Relaxed structures from a DFT study of C on P's site at the In core of the 30° Shockley partial in InP (F-43m)

They can include metastable forms and reference structures, such as a clean host or a free molecule. Learned potentials proposed many of the starting structures, and made any amorphous part.

The defect in the dipole's cell (CIn288P287, charge +1), relaxed in r2SCAN:
576
Lattice="22.3452 -20.4671 0.9988 21.172 20.4671 -0.9253 0 0 16.707" pbc="T T T"
P 13.005 9.791 -0.402
P 27.516 9.779 -0.254
In 15.431 10.643 -0.283
In 29.916 10.633 -0.343
P 15.457 13.211 -0.269
In 17.973 3.84 -0.151
P 17.897 6.392 -0.226
P 25.149 6.375 -0.189
In 20.316 7.23 -0.187
In 27.555 7.225 -0.249
P 20.285 9.786 -0.209
In 22.7 10.63 -0.202
P 22.699 13.187 -0.167
In 17.887 14.048 -0.183
In 25.106 14.036 -0.2
P 22.817 2.97 -0.099
In 25.22 3.821 -0.116
P 17.954 16.609 -0.099
P 25.128 16.592 -0.12
In 20.38 17.476 -0.07
In 15.862 0.445 0.038
In 22.951 0.417 0.033
P 13.524 -0.477 0.142
In 20.705 -2.981 0.173
In 13.55 -3.033 0.294
In 27.991 -2.984 0.255
P 30.525 -7.231 0.399
P 32.978 -3.75 0.397
In 11.178 -6.567 0.483
In 32.944 -6.335 0.494
P 11.227 -4.05 0.494
P 8.741 -7.291 0.619
In 6.346 -3.009 0.736
In 35.417 -2.923 0.839
P 6.388 -0.444 0.868
In 4.054 0.469 0.985
P 42.922 -0.43 1.077
In 40.524 0.436 1.13
P 35.594 -0.385 1.225
P 4.401 3.004 1.24
In 6.855 3.832 1.304
P 6.918 6.389 1.421
In 35.906 3.882 1.51
P 35.963 6.437 1.546
P 9.973 -0.636 1.632
P 33.494 3.137 1.611
In 9.357 7.203 1.618
P 11.892 2.923 1.719
In 31.165 7.256 1.682
P 31.14 9.808 1.723
In 11.792 10.668 1.668
In 14.304 3.828 1.847
P 14.245 6.385 1.766
P 28.772 6.388 1.831
P 16.651 9.794 1.816
In 26.315 10.627 1.843
In 28.867 3.833 1.879
P 21.53 6.38 1.909
In 16.669 7.234 1.851
In 23.942 7.225 1.9
P 23.906 9.781 1.885
In 19.074 10.636 1.877
P 19.089 13.196 1.908
P 26.306 13.183 1.875
In 21.506 14.047 1.929
P 31.26 -0.45 2.017
P 19.19 2.98 1.96
P 26.459 2.976 1.964
In 21.604 3.825 1.981
P 21.561 16.607 2.015
In 23.974 17.47 1.993
P 24.177 -0.439 2.128
In 12.244 0.411 2.144
In 19.357 0.431 2.141
In 26.569 0.425 2.106
In 21.909 -16.618 2.233
P 16.955 -0.423 2.188
P 19.491 -17.474 2.264
P 21.995 -14.061 2.328
In 24.413 -13.212 2.338
In 21.994 -6.39 2.342
P 21.93 -3.834 2.267
In 17.105 -2.977 2.3
In 24.341 -2.991 2.279
In 33.501 0.69 2.307
In 17.19 -13.188 2.393
P 24.439 -10.653 2.371
P 17.2 -10.635 2.423
In 19.608 -9.79 2.374
In 26.86 -9.811 2.419
P 26.852 -7.25 2.389
P 19.583 -7.235 2.358
In 14.754 -6.401 2.446
P 14.711 -3.844 2.408
P 29.23 -3.843 2.37
In 31.643 -2.951 2.412
In 29.273 -6.402 2.467
In 9.962 -3.102 2.477
P 31.725 -10.687 2.564
In 12.374 -9.815 2.566
P 12.357 -7.266 2.608
P 34.162 -7.221 2.607
In 7.536 -6.441 2.716
In 36.595 -6.4 2.817
P 7.559 -3.888 2.775
In 7.817 0.429 2.802
P 36.658 -3.838 2.902
In 39.104 -3.005 3.001
P 2.96 -0.436 3.089
In 0.571 0.44 3.136
P 39.356 -0.455 3.212
In 36.971 0.39 3.297
P 8.129 2.929 3.377
P 37.09 2.966 3.558
In 10.589 3.724 3.746
P 10.581 6.309 3.729
In 34.78 7.275 3.652
In 32.388 3.982 3.771
P 32.355 6.509 3.791
In 12.999 7.211 3.836
P 13.004 9.786 3.775
In 29.936 10.643 3.825
In 27.567 7.234 3.923
P 27.531 9.789 3.92
In 15.43 10.634 3.898
P 15.456 13.198 3.915
P 15.53 2.974 3.973
P 30.047 2.97 3.976
In 17.958 3.823 4.032
In 25.242 3.825 4.047
P 17.889 6.382 3.953
P 25.162 6.38 3.986
In 20.31 7.227 3.99
P 20.286 9.786 3.969
In 22.702 10.636 3.976
P 22.712 13.197 4.009
In 17.882 14.04 4.001
In 25.124 14.053 3.977
P 22.836 2.975 4.074
P 17.944 16.6 4.093
P 25.185 16.616 4.056
In 20.366 17.465 4.115
P 27.747 -0.452 4.224
P 20.593 -0.431 4.219
In 15.666 0.429 4.239
In 22.987 0.424 4.212
In 30.133 0.398 4.152
P 23.113 -17.471 4.318
In 25.539 -16.613 4.332
In 18.31 -16.619 4.379
P 25.622 -14.056 4.43
In 20.794 -13.204 4.424
P 23.207 -7.241 4.438
In 18.38 -6.389 4.449
P 18.322 -3.834 4.382
P 25.564 -3.846 4.386
In 20.724 -2.984 4.351
In 27.979 -2.996 4.43
P 13.225 -0.432 4.369
P 18.386 -14.059 4.465
In 28.048 -13.212 4.5
P 20.811 -10.645 4.461
P 28.087 -10.649 4.518
In 16.003 -9.792 4.523
In 23.225 -9.799 4.456
P 15.977 -7.241 4.518
In 25.625 -6.403 4.466
In 13.477 -2.984 4.475
P 13.605 -10.651 4.619
In 30.515 -9.802 4.632
P 30.53 -7.227 4.572
P 32.987 -3.732 4.55
In 11.115 -6.357 4.67
In 32.948 -6.32 4.664
P 11.059 -3.766 4.687
P 8.738 -7.268 4.793
In 6.432 -3.003 4.906
In 35.454 -2.973 4.997
P 6.724 -0.44 4.995
In 4.277 0.428 5.131
In 33.6 0.673 5.122
P 42.884 -0.443 5.274
In 40.504 0.437 5.335
P 35.84 -0.468 5.434
P 4.431 2.983 5.407
In 6.874 3.815 5.461
P 6.927 6.378 5.584
In 35.953 3.912 5.662
P 35.983 6.455 5.733
In 9.36 7.203 5.787
In 11.791 10.669 5.842
P 11.841 2.889 5.926
P 33.567 3.119 5.865
P 14.23 6.362 5.947
In 31.15 7.29 5.899
P 31.136 9.832 5.913
In 14.274 3.797 6.035
In 28.833 3.835 6.047
P 28.768 6.39 6.011
In 16.657 7.221 6.028
P 16.646 9.784 5.997
In 26.316 10.62 6.017
P 19.202 2.982 6.133
P 21.533 6.38 6.083
In 23.945 7.222 6.073
P 23.907 9.778 6.059
In 19.07 10.63 6.054
P 19.09 13.191 6.087
P 26.3 13.174 6.056
In 21.507 14.047 6.103
P 31.499 -0.37 6.238
P 26.44 2.972 6.15
In 21.616 3.826 6.152
P 21.566 16.607 6.188
In 23.978 17.48 6.155
P 16.975 -0.431 6.286
P 24.177 -0.439 6.325
In 19.37 0.432 6.278
In 26.57 0.421 6.303
In 21.92 -16.611 6.419
P 19.508 -17.474 6.457
P 21.997 -14.054 6.507
In 24.412 -13.197 6.516
P 24.444 -10.639 6.548
P 19.584 -7.23 6.543
In 21.996 -6.388 6.523
P 14.713 -3.852 6.535
P 21.931 -3.833 6.455
P 29.262 -3.817 6.537
In 17.105 -2.983 6.457
In 24.343 -2.991 6.461
In 17.213 -13.179 6.567
P 17.206 -10.627 6.608
In 19.614 -9.785 6.555
In 26.866 -9.798 6.598
P 26.865 -7.236 6.565
In 14.76 -6.406 6.604
In 29.288 -6.383 6.638
In 31.677 -2.907 6.571
In 12.104 0.404 6.564
P 31.725 -10.688 6.738
In 12.379 -9.82 6.698
P 12.362 -7.272 6.697
P 34.159 -7.22 6.779
In 7.533 -6.463 6.905
In 9.926 -3.102 6.916
In 36.597 -6.416 7.004
P 7.529 -3.913 6.995
P 36.657 -3.855 7.093
In 39.097 -3.001 7.19
P 2.989 -0.424 7.188
In 7.676 0.446 7.227
In 0.592 0.441 7.275
P 39.349 -0.449 7.434
In 36.988 0.469 7.502
P 8.085 2.965 7.578
P 9.929 -0.628 7.739
P 37.109 3.014 7.739
In 34.776 7.299 7.833
In 10.558 3.744 7.941
P 10.573 6.324 7.908
In 32.38 3.931 7.973
P 32.369 6.469 7.975
In 12.995 7.216 8.013
P 13.004 9.791 7.95
In 29.921 10.622 8.023
P 15.559 2.979 8.145
P 17.896 6.393 8.128
In 27.557 7.223 8.106
P 20.285 9.786 8.145
P 27.519 9.776 8.101
In 15.432 10.636 8.079
P 15.459 13.202 8.104
P 30.026 3.006 8.161
In 17.973 3.841 8.201
In 25.236 3.822 8.237
P 25.152 6.375 8.166
In 20.316 7.23 8.164
In 22.7 10.63 8.15
P 22.699 13.187 8.186
In 17.887 14.045 8.179
In 25.106 14.035 8.153
P 25.128 16.591 8.234
In 30.201 0.463 8.276
P 22.828 2.973 8.257
P 17.954 16.607 8.274
In 20.381 17.474 8.294
P 20.551 -0.425 8.402
P 27.823 -0.437 8.39
In 15.86 0.445 8.391
In 22.957 0.42 8.395
P 23.121 -17.471 8.5
In 25.549 -16.614 8.497
In 20.708 -2.977 8.529
P 13.522 -0.478 8.494
In 18.342 -16.606 8.569
P 25.625 -14.057 8.598
P 18.395 -14.049 8.647
In 20.803 -13.197 8.606
P 20.82 -10.64 8.638
In 23.233 -9.793 8.636
P 23.218 -7.235 8.615
In 18.367 -6.382 8.629
In 25.636 -6.393 8.642
P 18.301 -3.825 8.562
P 25.584 -3.834 8.561
In 13.549 -3.034 8.647
In 28.004 -2.989 8.598
In 28.055 -13.224 8.668
P 28.088 -10.656 8.693
In 15.99 -9.784 8.701
P 15.959 -7.229 8.699
P 30.525 -7.231 8.748
P 32.966 -3.748 8.725
P 13.579 -10.617 8.797
In 30.513 -9.808 8.808
In 11.178 -6.568 8.837
In 32.943 -6.339 8.841
P 11.227 -4.052 8.847
P 8.743 -7.299 8.976
In 6.347 -3.01 9.088
In 35.415 -3.003 9.165
P 6.388 -0.445 9.223
In 4.055 0.469 9.343
P 35.721 -0.447 9.547
P 42.936 -0.433 9.455
In 40.545 0.44 9.525
P 4.401 3.004 9.596
In 6.855 3.833 9.657
P 6.918 6.39 9.775
In 35.973 3.916 9.853
P 35.971 6.458 9.908
P 9.973 -0.636 9.983
In 33.56 0.699 9.951
In 9.357 7.204 9.972
In 11.793 10.668 10.021
P 11.892 2.923 10.071
P 33.55 3.173 10.126
P 14.244 6.386 10.119
In 31.169 7.247 10.097
P 31.143 9.8 10.099
In 14.303 3.828 10.199
P 28.769 6.396 10.196
In 16.669 7.232 10.206
P 16.652 9.792 10.177
P 23.905 9.782 10.237
In 19.075 10.634 10.233
In 26.314 10.627 10.195
P 26.306 13.183 10.227
P 19.189 2.98 10.311
P 26.458 2.977 10.333
In 21.601 3.826 10.329
In 28.853 3.848 10.268
P 21.528 6.381 10.261
In 23.939 7.227 10.252
P 19.091 13.194 10.267
In 21.508 14.046 10.284
In 23.976 17.469 10.349
P 21.563 16.605 10.374
P 16.95 -0.423 10.541
P 24.202 -0.434 10.482
P 31.392 -0.42 10.453
In 12.243 0.412 10.497
In 19.351 0.431 10.492
In 26.601 0.427 10.462
In 21.92 -16.614 10.605
P 21.938 -3.829 10.622
In 24.351 -2.987 10.634
P 19.502 -17.471 10.66
P 22 -14.056 10.688
In 17.206 -13.179 10.745
In 24.418 -13.207 10.694
P 24.445 -10.646 10.726
In 19.613 -9.785 10.728
P 19.588 -7.23 10.712
P 26.862 -7.239 10.743
In 21.999 -6.385 10.695
P 29.252 -3.823 10.721
In 17.104 -2.977 10.655
P 17.204 -10.628 10.777
In 26.866 -9.802 10.773
In 14.753 -6.403 10.801
In 29.285 -6.392 10.818
P 14.71 -3.845 10.762
In 9.962 -3.102 10.829
In 31.679 -2.974 10.774
P 31.724 -10.685 10.919
In 12.376 -9.819 10.92
P 12.357 -7.269 10.962
P 34.158 -7.219 10.959
In 7.536 -6.439 11.067
P 7.559 -3.887 11.127
In 36.589 -6.394 11.182
In 7.82 0.43 11.154
P 36.632 -3.821 11.276
In 39.082 -2.997 11.36
P 2.965 -0.437 11.451
In 0.579 0.44 11.508
P 39.282 -0.436 11.579
In 36.926 0.507 11.681
P 8.132 2.93 11.73
P 37.036 3.04 11.976
In 34.772 7.27 12.03
In 10.591 3.725 12.099
P 10.583 6.31 12.083
P 13.005 9.789 12.128
P 32.377 6.416 12.173
In 13 7.213 12.19
In 29.93 10.655 12.184
P 15.529 2.974 12.326
P 17.889 6.38 12.307
P 25.154 6.384 12.339
In 20.309 7.226 12.343
In 27.558 7.24 12.287
P 20.287 9.784 12.322
P 27.527 9.795 12.275
In 15.429 10.642 12.254
In 22.702 10.635 12.329
P 15.452 13.21 12.276
In 25.126 14.052 12.329
P 22.823 2.975 12.425
P 30.06 3.017 12.369
In 17.956 3.822 12.384
In 25.223 3.831 12.403
In 32.472 3.871 12.432
P 22.715 13.195 12.363
In 17.88 14.048 12.353
P 17.935 16.609 12.446
P 25.189 16.614 12.41
In 30.161 0.483 12.541
In 20.361 17.467 12.468
P 20.588 -0.434 12.566
P 27.799 -0.442 12.575
In 15.663 0.429 12.592
In 22.98 0.424 12.553
P 23.121 -17.471 12.686
In 25.545 -16.611 12.691
P 18.321 -3.837 12.735
P 25.581 -3.836 12.741
In 20.723 -2.986 12.704
P 13.223 -0.432 12.722
In 18.288 -16.607 12.762
P 18.381 -14.051 12.826
P 25.623 -14.054 12.786
In 20.792 -13.2 12.782
P 20.811 -10.642 12.815
In 23.227 -9.794 12.811
P 23.213 -7.235 12.792
In 18.378 -6.392 12.803
In 25.632 -6.395 12.821
In 13.477 -2.984 12.829
In 28.001 -2.991 12.789
In 28.049 -13.21 12.855
P 28.086 -10.647 12.873
In 16 -9.799 12.88
P 15.976 -7.247 12.872
P 30.524 -7.226 12.929
P 32.964 -3.752 12.922
P 13.6 -10.657 12.974
In 30.513 -9.803 12.987
In 11.115 -6.357 13.023
In 32.944 -6.342 13.025
P 11.059 -3.766 13.04
P 8.735 -7.26 13.147
In 6.434 -3.001 13.258
P 6.732 -0.44 13.348
In 35.391 -2.932 13.354
In 4.287 0.428 13.486
P 42.853 -0.438 13.628
P 35.604 -0.362 13.716
In 40.467 0.442 13.694
P 4.439 2.983 13.762
In 6.88 3.816 13.815
P 6.93 6.379 13.937
In 35.662 3.855 14.071
P 35.944 6.408 14.1
In 9.362 7.204 14.141
In 33.531 1.016 14.224
C 33.562 3.164 14.224
In 31.163 7.289 14.249
In 11.794 10.669 14.198
P 11.842 2.889 14.279
P 14.231 6.363 14.301
P 16.648 9.784 14.348
P 31.134 9.831 14.26
In 14.275 3.797 14.389
In 28.803 3.842 14.439
P 21.529 6.379 14.436
P 28.768 6.398 14.364
In 16.658 7.221 14.382
In 23.94 7.223 14.428
P 23.904 9.779 14.414
In 19.071 10.631 14.406
In 26.312 10.623 14.372
P 19.092 13.192 14.436
P 26.3 13.177 14.41
P 19.196 2.979 14.485
P 26.416 2.972 14.5
In 21.608 3.825 14.505
In 21.509 14.047 14.455
P 21.568 16.607 14.536
In 23.981 17.479 14.505
P 16.972 -0.432 14.638
P 31.453 -0.365 14.632
In 19.367 0.429 14.628
In 26.549 0.422 14.636
P 24.162 -0.444 14.66
P 19.497 -17.473 14.821
In 21.912 -16.609 14.776
P 21.928 -3.839 14.806
In 17.103 -2.985 14.81
In 24.34 -2.995 14.813
P 21.994 -14.053 14.863
In 17.174 -13.212 14.928
In 24.41 -13.196 14.871
P 24.444 -10.638 14.902
In 19.599 -9.799 14.909
P 19.578 -7.241 14.896
P 26.869 -7.229 14.921
In 21.99 -6.395 14.876
P 14.711 -3.853 14.888
P 29.271 -3.801 14.905
In 12.105 0.405 14.918
P 17.19 -10.652 14.963
In 26.867 -9.794 14.953
P 12.361 -7.272 15.05
In 14.759 -6.408 14.958
In 29.293 -6.374 15.001
In 31.7 -2.926 14.97
P 31.727 -10.686 15.092
In 12.376 -9.82 15.054
P 34.159 -7.22 15.139
In 7.53 -6.455 15.258
P 7.529 -3.907 15.349
In 9.927 -3.101 15.269
In 36.585 -6.375 15.351
P 36.623 -3.802 15.442
In 39.075 -2.99 15.537
P 2.988 -0.424 15.535
In 0.59 0.44 15.616
In 7.68 0.446 15.581
P 39.248 -0.431 15.765
In 36.865 0.476 15.877
P 8.088 2.966 15.932
P 9.932 -0.627 16.095
P 37.028 3.022 16.07
In 32.502 3.853 16.069
In 34.753 7.3 16.185
In 10.56 3.745 16.296
P 10.574 6.324 16.262
P 32.371 6.415 16.293
In 12.997 7.217 16.367
P 15.559 2.979 16.499
P 30.081 3.026 16.48
In 30.114 0.488 16.646
P 27.755 -0.44 16.726
P 23.126 -17.473 16.846
In 25.552 -16.614 16.848
P 20.545 -0.428 16.752
In 18.271 -16.612 16.904
P 18.298 -3.828 16.914
P 25.575 -3.84 16.914
P 18.378 -14.058 17.001
P 25.626 -14.057 16.95
In 20.788 -13.205 16.958
In 28.056 -13.224 17.021
P 28.088 -10.657 17.046
P 20.812 -10.647 16.991
In 23.225 -9.799 16.989
P 23.212 -7.241 16.968
In 18.364 -6.385 16.981
In 25.629 -6.397 16.997
In 15.986 -9.789 17.055
P 15.957 -7.233 17.052
P 13.575 -10.616 17.153
In 30.513 -9.808 17.161
